DFT results

Compound; Symmetry; Method; D_calc [g/cm^3]; Cohesive energy of the solid [eV/atom]; DOS at EF [per eV per atom]
RuMgO4; P21/c, No. 14; r2SCAN meta-GGA; 4.90; 4.81; 0.121